{"compound": "bare W(110) slab", "system": "H2O adsorbed on a full inhibitor layer of diethyl sulfide (bound by Et2S → C2H5S* + C2H5*; 2.7 per nm²), 1.48 nm² periodic slab, gas held at 10 Pa", "method": "transition-state theory on r2SCAN+rVV10", "remark": "this method missed its lab check on layers' densities and losses; the reference surface relaxed to a lower form", "log10 of the equilibrium fractional coverage by the intact molecule, ignoring reactions (250 °C)": -7.6}
{"compound": "TiN(111), with a full layer of NH in the places of the next N", "system": "MoOCl4 adsorbed, 0.93 nm² cell", "method": "r2SCAN+rVV10", "remark": "not checked against measurements; crowded by its periodic images; the adsorbed molecule is an ion", "molecular adsorption energy (negative if bound) [eV]": -2.89}